Calculated properties

compound & symmetry & system & method & remark & result \\
\hline
ordered Mg$_{0.4}$Cd$_{0.6}$S$_{0.6}$Se$_{0.4}$(11$\bar{2}$0) surface & R3m & d$_{slab}$ = 6.2 Å & HSE & - & average nearest-neighbor distance ⟨d$_{NN}$⟩ 2.478 Å; z$_{max}$ − z$_{min}$ of the slab's atomic positions 4.749 Å; shortest interatomic distance 2.362 Å \\
HfAuAg & - & (110) film, about 8 Å thick, with Cd for the outermost Ag & GGA-PBEsol & - & average nearest-neighbor distance ⟨d$_{NN}$⟩ 2.839 Å; distance between the outermost atomic planes 5.917 Å; shortest interatomic distance between a substituted site and the remainder of the film 2.889 Å \\
La$_{6}$CO$_{5}$(010) surface & C2/m & d$_{slab}$ = 10.9 Å & r²SCAN & - & average nearest-neighbor distance ⟨d$_{NN}$⟩ 2.458 Å; z$_{max}$ − z$_{min}$ of the slab's atomic positions 9.164 Å; shortest interatomic distance 2.385 Å \\
ordered Cd$_{0.2}$Zn$_{0.8}$Se$_{0.8}$Te$_{0.2}$(11$\bar{2}$0) surface & R3m & d$_{slab}$ = 4.1 Å & HSE & - & average nearest-neighbor distance ⟨d$_{NN}$⟩ 2.429 Å; z$_{max}$ − z$_{min}$ of the slab's atomic positions 3.207 Å; shortest interatomic distance 2.380 Å \\
CaAuBi2 & I4/mmm & (100) surface, 11.7 Å film & GGA-PBEsol & - & average nearest-neighbor distance ⟨d$_{NN}$⟩ 3.034 Å; z$_{max}$ − z$_{min}$ of the slab's atomic positions 9.654 Å; shortest interatomic distance 2.846 Å \\
Sc2NiIn & P4/mmm & (110) surface, 4.5 Å film & r²SCAN & - & average nearest-neighbor distance ⟨d$_{NN}$⟩ 2.597 Å; z$_{max}$ − z$_{min}$ of the slab's atomic positions 2.339 Å; shortest interatomic distance 2.432 Å \\
La$_{4}$Cu$_{2}$O(100) surface & I4/mmm & d$_{slab}$ = 9.8 Å & r²SCAN & - & average nearest-neighbor distance ⟨d$_{NN}$⟩ 2.639 Å; z$_{max}$ − z$_{min}$ of the slab's atomic positions 8.806 Å; shortest interatomic distance 2.431 Å \\
TiNiGa(10$\bar{1}$0) surface & P$\bar{6}$2m & d$_{slab}$ = 5.8 Å & r²SCAN & - & average nearest-neighbor distance ⟨d$_{NN}$⟩ 2.463 Å; z$_{max}$ − z$_{min}$ of the slab's atomic positions 4.307 Å; shortest interatomic distance 2.397 Å \\
FrNa2Bi & - & (010) film, about 8 Å thick (on the ordered crystal's own axes), with Li for the outermost Na & GGA-PBEsol & - & average nearest-neighbor distance ⟨d$_{NN}$⟩ 3.114 Å; distance between the outermost atomic planes 5.709 Å; shortest interatomic distance between a substituted site and the remainder of the film 2.932 Å \\
SrTaF$_{7}$(010) surface & P2$_{1}$/m & d$_{slab}$ = 3.6 Å & HSE & - & average nearest-neighbor distance ⟨d$_{NN}$⟩ 2.008 Å; z$_{max}$ − z$_{min}$ of the slab's atomic positions 3.172 Å; shortest interatomic distance 1.866 Å \\
Cs$_{2}$NbSeCl$_{5}$(100) surface & I4mm & d$_{slab}$ = 14.6 Å & HSE & - & average nearest-neighbor distance ⟨d$_{NN}$⟩ 2.672 Å; z$_{max}$ − z$_{min}$ of the slab's atomic positions 14.53 Å; shortest interatomic distance 2.313 Å \\
Ru$_{2}$AuAl$_{3}$ & - & (110)-cut slab, around 11 Å in thickness, indices relative to the ordered structure's axes, outermost Al exchanged for Ga & GGA-PBEsol & - & average nearest-neighbor distance ⟨d$_{NN}$⟩ 2.542 Å; distance between the outermost atomic planes 8.899 Å; shortest interatomic distance between a substituted site and the remainder of the film 2.551 Å \\
Sr$_{3}$NBi(11$\bar{2}$0) surface & P6$_{3}$/mmc & d$_{slab}$ = 7.2 Å & r²SCAN & - & average nearest-neighbor distance ⟨d$_{NN}$⟩ 2.673 Å; z$_{max}$ − z$_{min}$ of the slab's atomic positions 6.340 Å; shortest interatomic distance 2.402 Å \\
double perovskite LiLa$_{2}$ReO$_{6}$(010) surface & - & d$_{slab}$ = 5.7 Å & r²SCAN & - & average nearest-neighbor distance ⟨d$_{NN}$⟩ 1.900 Å; z$_{max}$ − z$_{min}$ of the slab's atomic positions 6.258 Å; shortest interatomic distance 1.757 Å \\
CsVSe$_{3}$(110) surface & C222$_{1}$ & d$_{slab}$ = 6.5 Å & r²SCAN & - & average nearest-neighbor distance ⟨d$_{NN}$⟩ 2.593 Å; z$_{max}$ − z$_{min}$ of the slab's atomic positions 4.014 Å; shortest interatomic distance 2.290 Å \\
ZrAu$_{3}$(100) surface & Pmmn & d$_{slab}$ = 4.8 Å & r²SCAN & - & average nearest-neighbor distance ⟨d$_{NN}$⟩ 2.785 Å; z$_{max}$ − z$_{min}$ of the slab's atomic positions 3.091 Å; shortest interatomic distance 2.726 Å \\
NbW$_{3}$S$_{8}$ & Pm & freestanding sheet, 2-layer & r2SCAN+D3(BJ) & - & average nearest-neighbor distance ⟨d$_{NN}$⟩ 2.407 Å; distance between the outermost atomic planes 9.208 Å; average interlayer spacing 6.075 Å \\
L12 TiRh$_{3}$(111) surface & - & d$_{slab}$ = 11.0 Å & r²SCAN & - & average nearest-neighbor distance ⟨d$_{NN}$⟩ 2.615 Å; z$_{max}$ − z$_{min}$ of the slab's atomic positions 8.734 Å; shortest interatomic distance 2.554 Å \\
Co$_{2}$WSi$_{2}$(100) surface & I4/mmm & d$_{slab}$ = 5.3 Å & r²SCAN & - & average nearest-neighbor distance ⟨d$_{NN}$⟩ 2.248 Å; z$_{max}$ − z$_{min}$ of the slab's atomic positions 3.903 Å; shortest interatomic distance 2.136 Å \\
ordered ZrIn$_{0.5}$Al$_{0.5}$(110) surface & Pmmm & d$_{slab}$ = 5.0 Å & r²SCAN & - & average nearest-neighbor distance ⟨d$_{NN}$⟩ 2.978 Å; z$_{max}$ − z$_{min}$ of the slab's atomic positions 2.787 Å; shortest interatomic distance 2.924 Å \\
V$_{2}$Fe$_{3}$Si(10$\bar{1}$0) surface & P6$_{3}$/mmc & d$_{slab}$ = 4.0 Å & r²SCAN & doubtful & average nearest-neighbor distance ⟨d$_{NN}$⟩ 2.293 Å; z$_{max}$ − z$_{min}$ of the slab's atomic positions 3.250 Å; shortest interatomic distance 2.224 Å \\
RhPt$_{2}$B(100) surface & Pmmn & d$_{slab}$ = 5.6 Å & r²SCAN & - & average nearest-neighbor distance ⟨d$_{NN}$⟩ 2.011 Å; z$_{max}$ − z$_{min}$ of the slab's atomic positions 4.223 Å; shortest interatomic distance 1.911 Å \\
MoCo$_{2}$(001) surface & Cmcm & d$_{slab}$ = 4.1 Å & GGA-PBEsol & - & average nearest-neighbor distance ⟨d$_{NN}$⟩ 2.415 Å; z$_{max}$ − z$_{min}$ of the slab's atomic positions 2.538 Å; shortest interatomic distance 2.404 Å \\
LaCu$_{2}$P$_{2}$(100) surface & I4/mmm & d$_{slab}$ = 3.9 Å & r²SCAN & - & average nearest-neighbor distance ⟨d$_{NN}$⟩ 2.374 Å; z$_{max}$ − z$_{min}$ of the slab's atomic positions 3.828 Å; shortest interatomic distance 2.249 Å \\
CeTiGe & P4/nmm & (100) surface, 6.0 Å film & GGA-PBEsol & - & average nearest-neighbor distance ⟨d$_{NN}$⟩ 2.751 Å; z$_{max}$ − z$_{min}$ of the slab's atomic positions 4.008 Å; shortest interatomic distance 2.618 Å \\
YScCSe & P63mc & (11-20) surface, 7.2 Å film & r²SCAN & - & average nearest-neighbor distance ⟨d$_{NN}$⟩ 2.321 Å; z$_{max}$ − z$_{min}$ of the slab's atomic positions 6.227 Å; shortest interatomic distance 2.107 Å \\
Pd$_{2}$Au$_{5}$Ag$_{2}$(100) surface & C2/m & d$_{slab}$ = 8.5 Å & r²SCAN & - & average nearest-neighbor distance ⟨d$_{NN}$⟩ 2.793 Å; z$_{max}$ − z$_{min}$ of the slab's atomic positions 7.078 Å; shortest interatomic distance 2.745 Å \\
bismuth sulfide(0001) surface & R$\bar{3}$c & d$_{slab}$ = 6.2 Å & HSE & - & average nearest-neighbor distance ⟨d$_{NN}$⟩ 2.625 Å; z$_{max}$ − z$_{min}$ of the slab's atomic positions 4.726 Å; shortest interatomic distance 2.570 Å \\
CaIrGaAl & C2/m & (001) surface, 14.2 Å film & r²SCAN & - & average nearest-neighbor distance ⟨d$_{NN}$⟩ 2.582 Å; z$_{max}$ − z$_{min}$ of the slab's atomic positions 13.33 Å; shortest interatomic distance 2.445 Å \\
PuRh$_{3}$(111) surface & Pm$\bar{3}$m & d$_{slab}$ = 9.1 Å & r²SCAN & - & average nearest-neighbor distance ⟨d$_{NN}$⟩ 2.729 Å; z$_{max}$ − z$_{min}$ of the slab's atomic positions 7.197 Å; shortest interatomic distance 2.693 Å \\
MnFe4Ni5 & P4/m & (110) surface, 15.6 Å film & GGA-PBEsol & - & average nearest-neighbor distance ⟨d$_{NN}$⟩ 2.428 Å; z$_{max}$ − z$_{min}$ of the slab's atomic positions 14.71 Å; shortest interatomic distance 2.347 Å \\
WCo$_{2}$Al(110) surface & P4/mmm & d$_{slab}$ = 3.8 Å & r²SCAN & - & average nearest-neighbor distance ⟨d$_{NN}$⟩ 2.444 Å; z$_{max}$ − z$_{min}$ of the slab's atomic positions 2.219 Å; shortest interatomic distance 2.436 Å \\